DFT results

[hybrid DFT (HSE06)] RbAuH2 (I4/mcm): theoretical bandgap energy = 2.15 eV
[DD-r2SCANH with spin-orbit coupling] Sr3O(O2)2 (C2/m): energy by which the lowest direct gap exceeds the band gap with the DD-r2SCANH functional = 0.04 eV
[DFT (r2SCAN)] Be1 Li1 Sb1 (Pnma, orthorhombic): optical permittivity ε_opt = 11.50
[hybrid DFT (HSE06)] O7 P2 Rb2 Sr1 (C2/c, monoclinic): theoretical minimum direct band gap = 6.59 eV
[DFT (r2SCAN)] In1 Li2 Sn1 (F-43m, cubic): volume per atom = 21.8 Å3/atom
[r2SCAN+rVV10] Cu2 Hf1 Te4 Tl2 (C2/m, monoclinic): magnetic moment per atom = 0.00 μB per atom
[DFT (r2SCAN)] Eu3 La1 Pd4 (Im-3m, cubic): largest local moment = 6.79 μB, J_s = 1.30 T, absolute spin polarisation at the Fermi level = 54 %, E(lowest non-FM order) − E(FM) = 7 meV per magnetic atom
[DFT (r2SCAN)] Ag3BO3 (R32): mass per unit volume = 6.79 g/cm³, ΔE vs. competing phases = 58 meV per atom, E_coh per atom = 4.30 eV atom⁻¹, total DOS at the Fermi energy = 0.14 per eV per atom